DFT results

zinc telluride [P6_3mc, hexagonal] (ε = +1.5% along [11-20], all other strain components zero) was studied in DFT (PBEsol), where its mh* (harmonic average over directions) equals 0.192 m0, its E_strained − E_unstrained equals 1.290 meV per atom and its σ (uniaxial, tension positive) equals 1.254 GPa. Experiment gives unstrained ZnTe (phase not stated) a hole mass of 0.6 m_e (weighted average).
γ-nitrate of potash was studied in LAK (remark: doubtful: it relaxed to a cell whose proportions differ from the given one's by over 8%), where its mh* (harmonic average over directions) equals 3.164 m0.
Within DFT (PBE), LN-type zinc metatitanate (uniaxially strained by +1.5% along [1-100]) is found to have a mh* (harmonic average over directions) of 1.993 m0, an E_strained − E_unstrained of 1.324 meV per atom and a σ (uniaxial, tension positive) of 2.750 GPa.
dilithium metasilicate [Cmc2_1, orthorhombic] was studied in DFT (r2SCAN), where its mh* (harmonic average over directions) equals 2.399 m0.
Within DFT (PBE), Pb2HfSnO6 [P4/mmm, tetragonal] is found to have a mh* (harmonic average over directions) of 1.721 m0.
Within mBJ, AgLi6BiO6 [R-3m] is found to have a mh* (harmonic average over directions) of 1.259 m0.
Within WC, gamma-bismuth tin oxide ((001) biaxial strain, ε = +4.5%) (remark: doubtful) is found to have a mh* (harmonic average over directions) of 3.103 m0.
Within optB88-vdW, Pb5SSe2Te2 [R3m, rhombohedral] ((0001) biaxial strain, ε = +1.2%) is found to have a mh* (harmonic average over directions) of 0.147 m0, an E_strained − E_unstrained of 1.875 meV per atom and an average in-plane stress (tensile positive) of 0.784 GPa.
Sc2AlPAs2 [P-6m2, hexagonal] was studied in DFT (PBEsol) (remark: doubtful: the gap is so narrow that the bands may be inverted), where its mh* (harmonic average over directions) equals 0.456 m0.
SrCa3Zn2N4 [Amm2, orthorhombic] ((001) biaxial strain, ε = +0.75%) was studied in DFT (r2SCAN), where its mh* (harmonic average over directions) equals 0.816 m0, its E_strained − E_unstrained equals 0.884 meV per atom and its average in-plane stress (tensile positive) equals 1.194 GPa.
Within DFT (PBEsol), titanium(IV) oxide(B) [C2/m, monoclinic] (uniaxially strained by +3.6% along [010]) is found to have a mh* (harmonic average over directions) of 3.325 m0. Experiment gives unstrained TiO2 (anatase, I41/amd) a hole mass of 0.8 m_e.
Within GLLB-SC, BIT [C2/m, monoclinic] (under 12 GPa pressure) is found to have a mh* (harmonic average over directions) of 1.763 m0.
RbLiO [P63/mmc] was studied in DFT (LDA) (remark: doubtful), where its mh* (harmonic average over directions) equals 1.533 m0.
Within DFT (PBEsol), GaAl3B2N6 [P3m1, trigonal] is found to have a mh* (harmonic average over directions) of 0.699 m0.
Within DFT (PBEsol), Sc3InGa2N6 [C2/c] (remark: doubtful) is found to have a mh* (harmonic average over directions) of 0.472 m0.
Ba5Cl2Br8 [P4/n] was studied in DFT (PBEsol) (remark: doubtful), where its mh* (harmonic average over directions) equals 1.400 m0.
Within DFT (r2SCAN), an ultrathin sheet of PbBi2Se4 (uniaxially strained in-plane by +2%, normal to a shortest lattice vector) is found to have a mh* (harmonic average over directions) of 0.848 m0, an E_strained − E_unstrained of 2.243 meV per atom and an in-plane uniaxial stress (+ tensile, − compressive) of 1.700 N/m.
Within DFT (PBEsol), orthorhombic diruthenium trisilicide is found to have a mh* (harmonic average over directions) of 0.265 m0. As measured, it has a hole mass of 7.5 m_e (orthorhombic, derived from temperature dependence of transport, Hall mobility and Seebeck).
Within DFT (r2SCAN), Ta2NbVO10 [Pm, monoclinic] ((001) biaxial strain, ε = -0.8%) is found to have a mh* (harmonic average over directions) of 2.582 m0, an E_strained − E_unstrained of 1.608 meV per atom and an average in-plane stress (tensile positive) of -2.229 GPa.
Within vdW-DF-cx, BST 50/50 [Pmm2, orthorhombic] (ε = +2.25% along [100], all other strain components zero) (remark: doubtful) is found to have a mh* (harmonic average over directions) of 1.171 m0.
Cd6S5Se [P3m1] was studied in TASK, where its mh* (harmonic average over directions) equals 0.533 m0.
BaCaTi2O6 [I4mm] was studied in optB86b-vdW (remark: doubtful), where its mh* (harmonic average over directions) equals 1.407 m0.
Al2InGaS6 [P-6m2, hexagonal] was studied in DFT (PBE) (remark: doubtful: the gap is so narrow that the bands may be inverted), where its mh* (harmonic average over directions) equals 0.088 m0.
Within DFT (r2SCAN), In4P3As [Cm, monoclinic] is found to have a mh* (harmonic average over directions) of 0.163 m0.